PBE gives NbVCo2Sb2 in I-42d a density of 8.09 g/cm³, an energy above competing phases of 2 meV/atom, a cohesive energy of 4.86 eV/atom and a states at Fermi level of 0.95 per eV per atom.

PBE gives tetragonal Ta2Ir2InSb in I-42d, no. 122 a net magnetic moment of 0.0 μB per atom.

r2SCAN gives orthorhombic Sr3EuO4 in Cmmm, no. 65 a bulk modulus of 95 GPa.

HSEsol gives trigonal SrCd2P2 in P-3m1, no. 164 a net magnetic moment of 0.0 μB per atom.

r2SCAN+U gives rhombohedral CuNiMn3O8 in R3m, no. 160 a net magnetic moment of 0.0 μB per atom.

r2SCAN gives cubic ScNi2Si in Fm-3m, no. 225 a net magnetic moment of 0.0 μB per atom.

HSE06 predicts that orthorhombic Hg2GeSiO6 in Pmn21, no. 31 has a computed band gap of 3.9 eV.

r2SCAN+rVV10 predicts that trigonal TlCr(SeO4)2 in P-3, no. 147 has a shear modulus of 26 GPa and a Young's modulus of 62 GPa.

HSEsol predicts that CsGaSe2-mC16 has a volume of 34 Å³ per atom.

r2SCAN gives tetragonal CsNp2O7 in P4/nmm, no. 129 a computed band gap of 0.7 eV.

r2SCAN+rVV10 gives rhombohedral Ba2TiPoO6 in R3, no. 146 a formation energy of -2.7 eV per atom.

PBE predicts that tetragonal MgGa in I41/a, no. 88 has a bulk modulus of 49 GPa.

r2SCAN gives monoclinic EuSbO4 in C2/c, no. 15 a bulk modulus of 139 GPa.

r2SCAN+U+rVV10 predicts that monoclinic Mn3O5(OH) in Cm, no. 8 has a formation energy of -1.8 eV per atom.

r2SCAN+rVV10 predicts that rhombohedral ZnCo4S5 in R3m, no. 160 has a density of 4.23 g/cm³.

HSE06 gives tetragonal Mg4Ni2TiO8 in I4/mmm, no. 139 a largest atomic moment of 1.68 μB and a magnetisation of 0.00 T.